Simulation summary

An O atom (bonded to 1 Ga at 1.82 Å and 2 Zn at 2.00 to 2.05 Å; 2.6 Å from the defect's centre; 6.8 Å into the amorphous InGaZnO4 from the interface) at W on Ga's site with added H (charge +3; spin moment 1 μB; 6.8 Å into the amorphous InGaZnO4 from the interface) in a stack of amorphous InGaZnO4 with an amorphous SiO2 overlayer was studied in HSE06 ΔSCF (remark: atoms' shifts narrowly missed their lab check; one small model of the interface; the mean of any spin-split line; includes a wider rearrangement of the stack; an unsure alignment), where its O 1s BE shift (reference: mean peak position inside the amorphous InGaZnO4, defect absent) equals 0.88 eV.
Within r²SCAN ΔSCF, an O atom (of a hydroxyl; neighbours Ga at 1.94 Å (which has 4 O), Zn at 2.04 Å (4 O), Zn at 2.10 Å (4 O); H at 0.983 Å; 0.98 Å from the defect) at interstitial H (charge -1; as a hydroxyl; nearest metals Ga at 2.3 Å, Zn at 2.4 Å, Zn at 2.6 Å, Zn at 2.7 Å and Zn at 3.0 Å) in amorphous oxide of Ga and Zn in the atomic ratio 1:2 (remark: a learned potential made the glass; metals trap two of the electrons, and in HSE06 such forms are almost never as stable as charge +1; includes a lasting rearrangement of the glass; without the cell's charged background, about 0.2 eV higher per unit of positive charge) is found to have an EB(O 1s) − ⟨EB(O 1s, defect-free film)⟩ of 2.36 eV.
An O atom (neighbours Ga at 1.84 Å (which has 4 O), Zn at 1.97 Å (4 O), In at 2.08 Å (3 O); 2.93 Å from the defect) at an O vacancy with one H 3.5 Å away (charge -1; as H on metal; the missing O was bonded to 1 In and 3 Zn; the metals nearest to the vacant site are In at 1.6 Å, In at 1.8 Å, Zn at 2.0 Å, Zn at 3.6 Å and In at 3.9 Å) in amorphous InGaZnO4 (cooled at 270 K/ps) was studied in LAK ΔSCF on r²SCAN geometries (remark: not checked against measurements; a learned potential made the glass; metals trap two of the electrons, and in HSE06 such forms are almost never as stable as charge +1; includes a lasting rearrangement of the glass; without the cell's charged background, about 0.2 eV higher per unit of positive charge), where its EB(O 1s) − ⟨EB(O 1s, defect-free film)⟩ equals 0.66 eV.
Within HSE06 ΔSCF on r²SCAN geometries, an O atom (of a hydroxyl; neighbours Zn at 2.06 Å (which has 5 O), Zn at 2.07 Å (4 O), Zn at 2.10 Å (3 O); H at 0.970 Å; 0.97 Å from the defect) at interstitial H (charge -1; as a hydroxyl; nearest metals Zn at 2.3 Å, Zn at 2.3 Å, Zn at 2.4 Å, Zn at 2.4 Å and Zn at 2.5 Å) in amorphous oxide of Ga and Zn in the atomic ratio 1:5 (remark: a learned potential made the glass; it may ionize in a larger cell; metals trap two of the electrons, and in HSE06 such forms are almost never as stable as charge +1; includes a lasting rearrangement of the glass; without the cell's charged background, about 0.2 eV higher per unit of positive charge) is found to have an EB(O 1s) − ⟨EB(O 1s, defect-free film)⟩ of 0.59 eV.
An O atom (bonded to 2 Si at 1.60 to 1.67 Å with an angle of 156°; 3.5 Å from the defect's centre; 0.4 Å into the amorphous SiO2 from the interface) at a Si dangling bond (backed by three Si) (charge -1; 0.5 Å into the Si from the interface) in a stack of SiO2/Si(001) was studied in HSE06 ΔSCF (remark: atoms' shifts narrowly missed their lab check; one small model of the interface), where its ΔBE (O 1s, same atom, with defect minus without) equals -0.61 eV.
Within r²SCAN ΔSCF on HSE06 geometries, an O atom (bonded to 2 Al at 1.72 to 1.76 Å with an angle of 139°; 3.2 Å from the defect's centre; 1.9 Å into the amorphous Al2O3 from the interface) at a Si dangling bond (backed by three Si) with P in place of the Si (charge 0; 0.7 Å into the Si from the interface) in a stack of Al2O3/Si(001) (remark: atoms' shifts narrowly missed their lab check; one small model of the interface) is found to have a ΔBE (O 1s, same atom, with defect minus without) of -0.21 eV.
Within PBEsol ΔSCF on r²SCAN+rVV10 geometries, an O atom (bonded to N) of intact adsorbed Co(CO)3(NO) on clean (111) surface of iridium (adsorption density 0.98 nm⁻²) (remark: not checked against measurements; at best metastable, as a reacted form is lower; a charge-transfer final state, so the main line may lie higher) is found to have a BE(O 1s) + Φ(adsorbate-free surface) − BE(O 1s, O bonded to N in Co(CO)3(NO) gas) of -1.86 eV.
Within r²SCAN ΔSCF on r²SCAN+rVV10 geometries, a surface O atom (bonded to 3 La, and to Si of the adsorbate; 0.7 Å above the adsorbate-free surface's top heavy atom; one of 2 alike) beside reacted Si2Cl6 (split into Cl4Si2 (on La and O) and 2 × Cl (on La)) on hexagonal La2O3 with a bare (0001) surface (adsorption density 0.83 nm⁻²) (remark: its lab check passed, but had no case like this; the substrate's O line converged slowly; other products may be lower; a little less sure, as it converged slowly) is found to have an O 1s CLS relative to the substrate component of 2.22 eV and a relaxation contribution to the O 1s chemical shift with respect to the substrate peak of 0.76 eV.
An O atom (in CrHO3; bonded to H and Cr; accepting an H bond from O, donating an H bond to O) of the adsorbed product of the step O-CrO2Cl* + H2O → O-CrO2(OH)* + HCl (earlier: CrO2Cl2 binds at O-H and loses Cl as HCl) on α-cristobalite SiO2(101) with 4.9 single silanols per nm² (coverage 0.61 per nm²) was studied in HSE06 ΔSCF on r²SCAN+rVV10 geometries (remark: not checked against measurements; the product may have lower forms; less sure, as electrons probably drifted into a level that the hole pulls down), where its O 1s binding energy minus that of O bonded to Cr in gaseous CrO2Cl2 equals -1.00 eV.
An O atom (bonded to 2 Si at 1.62 Å with an angle of 124°; 3.3 Å from the defect's centre; 2.2 Å into the amorphous SiO2 from the interface) at a Ge dangling bond (backed by two Si and one Ge) with added F (charge 0; 0.6 Å into the Si0.25Ge0.75 from the interface) in a stack of SiO2/relaxed Si0.25Ge0.75(001) was studied in r²SCAN ΔSCF on HSE06 geometries (remark: atoms' shifts narrowly missed their lab check; one small model of the interface; the alloy is an ordered stand-in), where its ΔBE (O 1s, same atom, with defect minus without) equals -0.21 eV.
An O atom (bonded to 3 Al at 1.73 to 1.95 Å; 3.0 Å from the defect's centre; 3.1 Å into the amorphous Al2O3 from the interface) at an O vacancy with added Cl (charge +1; 2.1 Å into the amorphous Al2O3 from the interface) in a stack of amorphous InGaZnO4 with an amorphous Al2O3 overlayer was studied in r²SCAN ΔSCF on HSE06 geometries (remark: atoms' shifts narrowly missed their lab check; one small model of the interface; includes a wider rearrangement of the stack), where its ΔBE (O 1s, same atom, with defect minus without) equals 0.70 eV.
Within r²SCAN ΔSCF, an O atom (neighbours In at 2.15 Å (which has 6 O), In at 2.17 Å (4 O), In at 2.18 Å (6 O), In at 2.24 Å (5 O); 2.6 Å from the defect) at an O vacancy with one H 2.1 Å away (charge -1; as H on metal; the missing O was bonded to 3 In; the metals nearest to the vacant site are In at 1.6 Å, In at 1.8 Å, In at 2.1 Å, In at 3.6 Å and In at 3.8 Å) in amorphous In2O3 (remark: not checked against measurements; a learned potential made the glass; it may ionize in a larger cell; metals trap two of the electrons, and in HSE06 such forms are almost never as stable as charge +1; without the cell's charged background, about 0.2 eV higher per unit of positive charge) is found to have an EB(O 1s) − ⟨EB(O 1s, defect-free film)⟩ of 0.43 eV.
Within HSE06 ΔSCF on r²SCAN geometries, an O atom (neighbours Zn at 2.00 Å (which has 3 O), Zn at 2.04 Å (4 O), In at 2.12 Å (5 O), In at 2.17 Å (6 O); 2.07 Å from the defect) at an O vacancy holding one H (charge +1; as H on metal; the missing O was bonded to 3 In and 1 Zn; nearest metals In at 2.0 Å, In at 2.3 Å, Zn at 2.6 Å, In at 2.7 Å and In at 3.6 Å) in amorphous In-Zn oxide (In:Zn = 1:3) (remark: not checked against measurements; a learned potential made the glass; without the cell's charged background, about 0.2 eV higher per unit of positive charge) is found to have an EB(O 1s) − ⟨EB(O 1s, defect-free film)⟩ of 0.27 eV.
An O atom (bonded to 2 Si at 1.63 to 1.65 Å with an angle of 137°; 2.5 Å from the defect's centre; at the Si0.75Ge0.25/SiO2 interface at the channel's lower face) at interstitial H (charge -1; 1.3 Å into the amorphous SiO2 from the Si0.75Ge0.25/SiO2 interface at the channel's lower face) in a stack of HfO2/SiO2 dielectric stack on the (001) surface of Si0.75Ge0.25 constrained in plane to the Si lattice constant was studied in HSE06 ΔSCF (remark: atoms' shifts narrowly missed their lab check; one small model of the interface; the alloy is an ordered stand-in), where its ΔBE (O 1s, same atom, with defect minus without) equals -0.45 eV.
An O atom (bonded to 2 Si at 1.65 Å with an angle of 123°; 2.9 Å from the defect's centre; 3.3 Å into the amorphous SiO2 from the electrode's outer plane) at C on O's site (1.4 Å outside the electrode's outer plane) in a stack of Mo(110)/a-SiO2/Mo(110) stack with 1.8 extra O atoms per nm² was studied in PBEsol ΔSCF on r²SCAN geometries (remark: atoms' shifts narrowly missed their lab check; one small model of the interface; the stack has a lower, rebuilt form), where its ΔBE (O 1s, same atom, with defect minus without) equals -0.53 eV, its ΔEB^initial(O 1s) vs. the same atom without the defect equals -0.33 eV and its final-state component of the O 1s CLS vs. the same atom in the defect-free cell equals -0.20 eV.
Within LAK ΔSCF on r²SCAN geometries, an O atom (neighbours Ga at 1.84 Å (which has 5 O), Ga at 1.90 Å (5 O), In at 2.12 Å (6 O)) in amorphous oxide of In and Ga in the atomic ratio 1:2 (quenched structure 4, no defects) (remark: not checked against measurements; a learned potential made the glass) is found to have an EB(O 1s) − ⟨EB(O 1s, defect-free film)⟩ of -0.27 eV.